Computed values

| formula | case | theory | remark | harmonic vibrational wavenumber ν̃ [cm^-1] |
|---|---|---|---|---|
| Q³ α-cristobalite SiO₂(101) surface (4.9 SiOH nm⁻²) | band of the Si-O stretch of OH bonded to Hf and Si (one mode per cell) at the reacting site before the step O-HfCl3* + tBuOH → O-HfCl2(OtBu)* + HCl (earlier: HfCl4 binds at O-H and loses Cl as HCl), in-plane cell area of 1.6 nm² | DFT (PBEsol) | such values missed their lab check in r2SCAN+rVV10; less sure, as it couples to atoms that were held | 809 |